Simulation summary

ordered TiMoSe0.5Te3.5 (P3m1) by HISS -> density of states within about 0.4 eV of the Fermi level 0.088 states/eV per atom
Sr2IrCoSi2 (P-4m2), Fe substituting for Ir, substitution level 1/4 by HSE06 -> density of states within about 0.4 eV of the Fermi level 0.434 states/eV per atom
SrCu2O3 (Cmmm), F substituting for O (3-fold site), 5.56% F substitution by vdW-DF-cx -> density of states within about 0.4 eV of the Fermi level 0.321 states/eV per atom
PdTe (R3m) by HSE06 -> density of states within about 0.4 eV of the Fermi level 0.360 states/eV per atom